First-principles data

Compound  Symmetry  Case  Functional  Remark  Result
GaN (space group P63mc) doped with 2.7×10²¹ cm⁻³ Sn (6.25% of the Ga sublattice)  -  periodic array of neutral dopants, at the undoped r2SCAN lattice, no spin-orbit coupling  HSE06 on r2SCAN geometries  this method missed its lab check  calculated E$_g$(doped) − E$_g$(undoped), taken between host-like band edges -0.468 eV
reaction Rh(acac)3(g) + 3 AlH3(N(CH3)3)(g) → Rh(s) + 3 AlH2(acac)(g) + 3 N(CH3)3(g) + 3/2 H2(g)  -  acac: acetylacetonate  r2SCAN+rVV10//rev-vdW-DF2  this method missed its lab check, putting depositions too far uphill  electronic reaction energy ΔE$_r$ -3.77 eV; reaction free energy at 200 °C with each gas at 1 bar -6.57 eV; reaction free energy at 300 °C with each gas at 1 bar -7.09 eV; reaction free energy at 400 °C with each gas at 1 bar -7.61 eV
Ni$_2$Nb$_3$Si  Fd$\bar{3}$m, no. 227  r2SCAN structure  HSE06  -  Fermi velocity averaged over the Fermi surface 1.76 ×10⁵ m/s
InGaZnO4  P2/m  N on O's site next to N on O's site, Ga and Zn ordered in rows, charge +3, spin 1/2, on the O site with 2 Ga and 2 Zn at a mean 1.99 Å and the O site with 1 Ga and 3 In at a mean 2.15 Å, about Cs symmetry, nucleus: N with 1 N at 1.18 Å and 1 In at 2.35 Å, part of the defect and with the most spin  HSE06  -  smallest-magnitude principal value of the ¹⁴N hyperfine tensor -15.7 MHz; intermediate-magnitude principal value of the ¹⁴N hyperfine tensor -18.0 MHz; largest-magnitude principal value of the ¹⁴N hyperfine tensor 65.8 MHz; core-polarization contribution to the ¹⁴N isotropic hyperfine coupling constant -27.9 MHz